First-principles data

baddeleyite-type hafnium oxide, N-on-O substitution complexed with a Sn-on-Hf substitution
functional: PBE0
association energy (N_O^+4 + Sn_Hf^0 → (N_O-Sn_Hf)^+4, positive means attraction): 0.09 eV
association energy (N_O^+2 + Sn_Hf^0 → (N_O-Sn_Hf)^+2, positive means attraction): 0.31 eV
association energy (N_O^+1 + Sn_Hf^0 → (N_O-Sn_Hf)^+1, positive means attraction): 0.43 eV
association energy (N_O^-1 + Sn_Hf^0 → (N_O-Sn_Hf)^-1, positive means attraction): 0.33 eV

HZO (HfZrO4) (Pc), La-on-Zr substitution complexed with a W-on-Hf substitution, ordered alloy phase
functional: HSE06
remark: some electrons of La_Zr–W_Hf(-4) may be the host's own; some electrons of W_Hf(-3) may be the host's own
association energy (La_Zr^-1 + W_Hf^-3 → (La_Zr-W_Hf)^-4, positive means attraction): -0.06 eV